## LiBa4CuO4(CO3)2 in #121
r²SCAN results
rms displacement along one axis at 298 K (Li): 0.199 Å
rms displacement along one axis at 298 K (Ba): 0.087 Å
rms displacement along one axis at 298 K (Cu): 0.076 Å
rms displacement along one axis at 298 K (C): 0.092 Å
rms displacement along one axis at 298 K (O): 0.119 Å

## Ru2SbAs3 in #6
r²SCAN results
rms displacement along one axis at 298 K (Ru): 0.054 Å
rms displacement along one axis at 298 K (Sb): 0.060 Å
rms displacement along one axis at 298 K (As): 0.062 Å

## Fe3AlC in R-3m
r²SCAN results
rms displacement along one axis at 298 K (Fe): 0.070 Å
rms displacement along one axis at 298 K (Al): 0.080 Å
rms displacement along one axis at 298 K (C): 0.062 Å

## nickel(II) chromite in #46
r²SCAN+U results
rms displacement along one axis at 298 K (Ni): 0.069 Å
rms displacement along one axis at 298 K (Cr): 0.059 Å
rms displacement along one axis at 298 K (O): 0.070 Å

## Li2MnF5 in #15
r²SCAN+U results
rms displacement along one axis at 298 K (Li): 0.140 Å
rms displacement along one axis at 298 K (Mn): 0.087 Å
rms displacement along one axis at 298 K (F): 0.114 Å

## ZrO2 in Pnma
r²SCAN results
rms displacement along one axis at 298 K (Zr): 0.056 Å
rms displacement along one axis at 298 K (O): 0.069 Å

## CaHBr in P4/nmm
r²SCAN+rVV10 results
rms displacement along one axis at 298 K (Ca): 0.106 Å
rms displacement along one axis at 298 K (H): 0.154 Å
rms displacement along one axis at 298 K (Br): 0.112 Å

## orthorhombic Eu2TiO5
r²SCAN results
rms displacement along one axis at 298 K (Eu): 0.067 Å
rms displacement along one axis at 298 K (Ti): 0.064 Å
rms displacement along one axis at 298 K (O): 0.085 Å

## Cu2CoCrO4 in P-3m1
r²SCAN+U results
rms displacement along one axis at 298 K (Cu): 0.092 Å
rms displacement along one axis at 298 K (Co): 0.052 Å
rms displacement along one axis at 298 K (Cr): 0.057 Å
rms displacement along one axis at 298 K (O): 0.065 Å

## Be2SiO4 in R-3
r²SCAN results
rms displacement along one axis at 298 K (Be): 0.068 Å
rms displacement along one axis at 298 K (Si): 0.054 Å
rms displacement along one axis at 298 K (O): 0.065 Å

## Mg2MnNb2O8 in #15
r²SCAN+U results
rms displacement along one axis at 298 K (Mg): 0.077 Å
rms displacement along one axis at 298 K (Mn): 0.081 Å
rms displacement along one axis at 298 K (Nb): 0.065 Å
rms displacement along one axis at 298 K (O): 0.080 Å

## Ca4Mn2O7 in #64
r²SCAN+U results
rms displacement along one axis at 298 K (Ca): 0.088 Å
rms displacement along one axis at 298 K (Mn): 0.063 Å
rms displacement along one axis at 298 K (O): 0.091 Å